BaSn2Ge2 (I4/mmm), Ca_Ba, sublattice concentration 1/5; HSE06 (remark: doubtful); substitution energy 1.07 eV
Au3Sn2Bi2 (C2/m), As_Bi, 12.5% As doping; mBEEF; density of states within about 0.4 eV of the Fermi level 0.384 states/eV per atom